DFT results

According to SCAN+rVV10, a (010)-oriented Zr$_2$RhAu$_6$ surface (C2/m) (3.8 Å film) has a work function of 4.90 eV.

At the WC level, Ni$_2$CuAl$_3$ (P2$_1$/m) shows a density of states within about 0.4 eV of the Fermi level of 0.293 states/eV per atom.

At the GGA-PBEsol level, a (100)-oriented ZrCoGe surface (P4/nmm) (13.3 Å film) shows a work function of 3.90 eV.

According to HSE06, a neutral vacant sulfur site (VS) (site 3 of 4) in Cd$_4$ZnS$_4$Se (Cm) (30-atom cell, from the pure elements) (remark: doubtful: it includes the strain energy of another functional's geometry) has a defect formation energy of 3.21 eV.